## α-cristobalite SiO2(101) with 4.9 single silanols per nm², adsorbed product of the step O-Hf(C5H5)(NMe2)2* + H2O → O-Hf(NMe2)2(OH)* + CpH (earlier: HfCp(NMe2)3 binds at O-H and loses NMe2 as HNMe2), coverage 0.61 per nm²
r2SCAN on r2SCAN+rVV10 geometries results
remark: the product may have lower forms
ΔVL on adsorption with respect to the adsorbate-free substrate: -0.62 eV

## HfSiO4 (I41/amd), N on O's site, charge +2, spin 1/2, about C1 symmetry
hybrid DFT (HSE06) results
remark: a lower, rearranged state exists
total spin population on the Hf atoms: 0.00 electrons
total spin population on the N atoms: 0.80 electrons
total spin population on the O atoms: 0.19 electrons
total spin population on the Si atoms: 0.01 electrons